AlAu6Cu [Cmmm] by r²SCAN -> interband part of Im ε(ω) at a photon energy of 3 eV 8.1, interband part of Im ε(ω) at a photon energy of 5 eV 5.3
Ti3Cu4Si2 [P-62m] by r²SCAN -> interband part of Im ε(ω) at a photon energy of 0.5 eV 45, interband part of Im ε(ω) at a photon energy of 0.75 eV 37, interband part of Im ε(ω) at a photon energy of 1 eV 33, interband part of Im ε(ω) at a photon energy of 1.25 eV 32, interband part of Im ε(ω) at a photon energy of 1.5 eV 30, interband part of Im ε(ω) at a photon energy of 2 eV 27
Y4SiCSb [Cmcm] by r²SCAN -> interband part of Im ε(ω) at a photon energy of 0.5 eV 25, interband part of Im ε(ω) at a photon energy of 0.75 eV 20, interband part of Im ε(ω) at a photon energy of 1 eV 14, interband part of Im ε(ω) at a photon energy of 1.25 eV 10, interband part of Im ε(ω) at a photon energy of 1.5 eV 9.4, interband part of Im ε(ω) at a photon energy of 2 eV 12
AcPbPt2 [Pmma] by r²SCAN -> interband part of Im ε(ω) at a photon energy of 3 eV 12, interband part of Im ε(ω) at a photon energy of 5 eV 7.9
NiScSi2Zr [C2/m] by r²SCAN -> interband part of Im ε(ω) at a photon energy of 0.5 eV 34, interband part of Im ε(ω) at a photon energy of 0.75 eV 35, interband part of Im ε(ω) at a photon energy of 1 eV 31, interband part of Im ε(ω) at a photon energy of 1.25 eV 23, interband part of Im ε(ω) at a photon energy of 1.5 eV 18, interband part of Im ε(ω) at a photon energy of 2 eV 19
Au4GaZn2 [Cmcm] by r²SCAN -> interband part of Im ε(ω) at a photon energy of 0.5 eV 63, interband part of Im ε(ω) at a photon energy of 0.75 eV 43, interband part of Im ε(ω) at a photon energy of 1 eV 24, interband part of Im ε(ω) at a photon energy of 1.25 eV 20, interband part of Im ε(ω) at a photon energy of 1.5 eV 25, interband part of Im ε(ω) at a photon energy of 2 eV 19
Au4Sc5Sn [P4/mmm] by r²SCAN -> interband part of Im ε(ω) at a photon energy of 0.5 eV 85, interband part of Im ε(ω) at a photon energy of 0.75 eV 35, interband part of Im ε(ω) at a photon energy of 1 eV 22, interband part of Im ε(ω) at a photon energy of 1.25 eV 18, interband part of Im ε(ω) at a photon energy of 1.5 eV 15, interband part of Im ε(ω) at a photon energy of 2 eV 11
Mo8TaV3 [Cmmm] by r²SCAN -> interband part of Im ε(ω) at a photon energy of 0.5 eV 81, interband part of Im ε(ω) at a photon energy of 0.75 eV 51, interband part of Im ε(ω) at a photon energy of 1 eV 40, interband part of Im ε(ω) at a photon energy of 1.25 eV 39, interband part of Im ε(ω) at a photon energy of 1.5 eV 37, interband part of Im ε(ω) at a photon energy of 2 eV 28
ScY [Pmma] by r²SCAN -> interband part of Im ε(ω) at a photon energy of 3 eV 9.0, interband part of Im ε(ω) at a photon energy of 5 eV 4.5
Ag2Ca2In [C2/c] by r²SCAN -> interband part of Im ε(ω) at a photon energy of 3 eV 3.4, interband part of Im ε(ω) at a photon energy of 5 eV 4.2
BiGeY [Cmcm] by r2SCAN+rVV10 -> interband part of Im ε(ω) at a photon energy of 0.5 eV 79, interband part of Im ε(ω) at a photon energy of 0.75 eV 37, interband part of Im ε(ω) at a photon energy of 1 eV 28, interband part of Im ε(ω) at a photon energy of 1.25 eV 21, interband part of Im ε(ω) at a photon energy of 1.5 eV 18, interband part of Im ε(ω) at a photon energy of 2 eV 17
LaPtSi [P213] by r²SCAN -> interband part of Im ε(ω) at a photon energy of 3 eV 9.9, interband part of Im ε(ω) at a photon energy of 5 eV 7.1
CaMg3Ag [Cmmm] by r²SCAN -> interband part of Im ε(ω) at a photon energy of 0.5 eV 84, interband part of Im ε(ω) at a photon energy of 0.75 eV 45, interband part of Im ε(ω) at a photon energy of 1 eV 29, interband part of Im ε(ω) at a photon energy of 1.25 eV 26, interband part of Im ε(ω) at a photon energy of 1.5 eV 28, interband part of Im ε(ω) at a photon energy of 2 eV 10
InOY2Zr [P4/mmm] by r²SCAN -> interband part of Im ε(ω) at a photon energy of 0.5 eV 30, interband part of Im ε(ω) at a photon energy of 0.75 eV 35, interband part of Im ε(ω) at a photon energy of 1 eV 26, interband part of Im ε(ω) at a photon energy of 1.25 eV 23, interband part of Im ε(ω) at a photon energy of 1.5 eV 24, interband part of Im ε(ω) at a photon energy of 2 eV 22
Ga3RuSi2Y3 [P-62m] by r²SCAN -> interband part of Im ε(ω) at a photon energy of 3 eV 23, interband part of Im ε(ω) at a photon energy of 5 eV 10
ScAu [Pm-3m] by r²SCAN -> interband part of Im ε(ω) at a photon energy of 0.5 eV 61, interband part of Im ε(ω) at a photon energy of 0.75 eV 23, interband part of Im ε(ω) at a photon energy of 1 eV 8.5, interband part of Im ε(ω) at a photon energy of 1.25 eV 5.2, interband part of Im ε(ω) at a photon energy of 1.5 eV 5.5, interband part of Im ε(ω) at a photon energy of 2 eV 4.9